First-principles data

Cu [Fm-3m, cubic], cleavage through a sheet of interstitial F in the (111) plane, F areal density 4.52 nm⁻², i.e. 1 per 4 in-plane primitive cells, uncharged cell, interlayer spacing 2.06 Å at the cut by r2SCAN -> energy per unit area to pull the two half-crystals rigidly apart by 0.25 Å 0.104 J/m^2, energy per unit area to pull the two half-crystals rigidly apart by 0.45 Å 0.260 J/m^2, energy per unit area to pull the two half-crystals rigidly apart by 0.65 Å 0.425 J/m^2, energy per unit area to pull the two half-crystals rigidly apart by 0.9 Å 0.612 J/m^2, energy per unit area to pull the two half-crystals rigidly apart by 1.4 Å 0.891 J/m^2, energy per unit area to pull the two half-crystals rigidly apart by 2.2 Å 1.115 J/m^2